First-principles data

When a sheet of GeSSe (-1.5% biaxial strain in its plane) is calculated with PW91, the mean in-plane stress, positive in tension is -1.649 N/m.